Calculated properties

intermetallic Cu3AgAl3 (space group P1) by rev-vdW-DF2 (remark: doubtful: it includes the strain energy of another functional's geometry) -> energy of mixing from Ag4Al3 and Cu4Al3 in the R3 structure 20.34 meV/atom